Computed values

| Crystal | Case | Functional | Remark | Mean Born effective charge of Ti along a [e] | Mean Born effective charge of Ti along b [e] | Mean Born effective charge of Ti along c [e] | Mean Born effective charge of Y along a [e] | Mean Born effective charge of Y along b [e] | Mean Born effective charge of Y along c [e] |
|---|---|---|---|---|---|---|---|---|---|
| anatase TiO₂ supercell of 16 formula units with 1 Y and 1 Ta substituting for Ti | minimum-energy configuration among those examined, symmetry P1, at zero applied stress, ideal anatase axes ordered a ≤ b | PBEsol on r2SCAN+rVV10 geometries | not checked against measurements | 6.29 | 6.36 | 5.50 | 4.34 | 4.35 | 4.20 |